Calculations on Ti3V2Ge3 (No. 193) (uniaxial ε_[0001] = +1.6%, ε_⊥ = 0) with SCAN yield a computed bandgap of 0.00 eV. With r²SCAN, we obtain for RhCo3 (No. 187) a mean density of states in a window of roughly ±0.4 eV centred on E_F of 0.911 states/eV per atom and a largest local magnetic moment (spin contribution) of 1.888 μB. Calculations on Al2AsSb (P3m1) with GW (G0W0 from PBE) yield a computed bandgap of 1.03 eV. Calculations on rhombohedral BaTiO3 (uniaxial strain ε = +1% along [0001]) with GW (G0W0 from PBEsol) yield a computed E_g^dir of 4.809 eV. When unstrained BaTiO3 (P4mm) is measured, the smallest direct gap is 3.05 eV (298 K, optical absorption). Calculations on YGaSc2B2N6 (C2) (at 2 GPa) with PET-MAD-S 1.6 (machine-learned potential) yield a cell volume per atom of 11.9 Å³/atom. With EAM (force field), we obtain for FeCoPdNi (No. 25) a G_H of 50.18 GPa, a Young's modulus (Voigt–Reuss–Hill average) of 136.3 GPa, an isotropic Poisson ratio (VRH) of 0.358, a polycrystalline longitudinal elastic wave velocity v_l of 4.891 km/s, a transverse sound velocity v_t of the polycrystalline aggregate of 2.302 km/s and a Debye temperature Θ_D from the average sound velocity of 334.4 K. With GGA-PBEsol, we obtain for GeSi2C3 (No. 119) a single-crystal elastic constant C33 of 361.4 GPa and a single-crystal elastic constant C44 of 222.8 GPa. Calculations on TaNbMoP3 (P-6) with PET-OMAD-S (machine-learned potential) yield a single-crystal elastic constant C44 of 179.8 GPa, an isotropic Poisson ratio (VRH) of 0.263, a polycrystalline longitudinal elastic wave velocity v_l of 6.342 km/s, a transverse sound velocity v_t of the polycrystalline aggregate of 3.597 km/s and a Debye temperature Θ_D from the average sound velocity of 482.7 K. Calculations on YInN2 (No. 166) with MACE-MPA-0 (machine-learned potential) yield a cell volume per atom of 13.9 Å³/atom. With HSE06@PBE, we obtain for Na2TaNbO6 (No. 146) a computed bandgap of 4.57 eV. Calculations on NbZrCrN3 (No. 107) (biaxially strained by +0.5% in the (001) plane) with GGA-PBE yield a magnetization M of 0.00 μB per atom. With LAK, we obtain for wurtzite InP (P63mc) an E_f of -0.47 eV atom⁻¹. As measured, InP (F-43m) has a formation enthalpy of -88.7 kJ/mol (298 K). Calculations on Cs2YAgF6 (No. 225) (biaxially strained by +4.5% in the (110) plane) with GGA-PBE yield a cell volume per atom of 21.6 Å³/atom. With GGA-PBEsol, we obtain for Ga2AlSbAs2 (P3m1) a lowest optical phonon frequency at Γ (imaginary shown as negative) of 46.25 cm-1. With GGA-PBE, we obtain for monoclinic Li2ZrO3 (under biaxial strain of +1% in the (001) plane, other dimensions fixed) an average nearest-neighbor distance of 2.092 angstrom, a minimum first-shell coordination distance d_min of Li of 2.062 angstrom and a distance from Li to its farthest first-shell neighbor of 2.469 angstrom. Calculations on HfS (No. 186) with r²SCAN yield an energy per atom referenced to the P-6m2 structure of 545.4 meV per atom. With r²SCAN, we obtain for In2GaAlSb4 (No. 156) (biaxially strained by +2.4% in the (0001) plane) a lowest optical phonon frequency at Γ (imaginary shown as negative) of 29.60 cm-1. With PBE+D3(BJ), we obtain for SnZrSSe3 (P3m1) (on the lattice of SnGeSSe3) a computed E_g^dir of 0.723 eV. With GGA-PBE, we obtain for W3Ge2Si4 (No. 8) (under 2 GPa pressure) a computed bandgap of 0.00 eV. Calculations on Mg3CTe (Pm-3m) (+1.6% biaxial strain in the (001) plane, other dimensions held) with GGA-PBEsol yield an average nearest-neighbor distance of 2.434 angstrom, a minimum first-shell coordination distance d_min of Te of 3.179 angstrom and a distance from Te to its farthest first-shell neighbor of 3.204 angstrom. With GGA-PBE, we obtain for a 2D form of Ge2MoCrTe6 (strained -2% along both in-plane axes) a work function Φ of 4.80 eV. Calculations on double perovskite Cs2AgSbBr6 (Fm-3m) with r²SCAN yield a computed E_g^dir of 2.206 eV. Calculations on rock-salt LiBr (Fm-3m) (at 5 GPa) with HSE yield a computed E_g^dir of 7.122 eV. In experiments on LiBr (NaCl structure, Fm-3m) at ambient pressure, the band gap is 7.95 eV. Calculations on PdAu (No. 44) with SevenNet-l3i5 (machine-learned potential) yield an energy per atom referenced to the P4/nmm atomic arrangement of -32.78 meV per atom. With GGA-PBEsol, we obtain for AuCuI2 (No. 160) (remark: doubtful: the gap is so narrow that the bands may be inverted) a hole effective mass (harmonic mean over directions) of 0.147 m₀. With r2SCAN+D3(BJ), we obtain for NbMo3Se8 (Pmm2) (-1.5% biaxial strain in the (001) plane) a distance from Mo to its farthest first-shell neighbor of 2.538 angstrom and a lattice strain perpendicular to the (001) planes of 0.512 %. With GGA-PBE, we obtain for Mg5Pb (No. 155) (in the unit cell of Mg5Au) a mean density of states in a window of roughly ±0.2 eV centred on E_F of 0.403 states/eV per atom. With GGA-PBEsol, we obtain for Cs2AuMnCl6 (No. 164) a mean density of states in a window of roughly ±0.2 eV centred on E_F of 0.551 states/eV per atom, a spin polarization P close to the Fermi level of 71.89 % and a largest local magnetic moment (spin contribution) of 3.993 μB. With GGA-PBEsol, we obtain for TiTaAl4 (No. 74) (uniaxial strain ε = +3% along [010]) a cell volume per atom of 15.9 Å³/atom. Calculations on Al5GaP6 (No. 157) with PBE0@PBE yield a computed bandgap of 3.11 eV. With GGA-PBE, we obtain for AlGa3O6 (No. 146) an E_f of -2.09 eV atom⁻¹. With r²SCAN, we obtain for YScAlN3 (P3m1) a hole effective mass (harmonic mean over directions) of 0.443 m₀.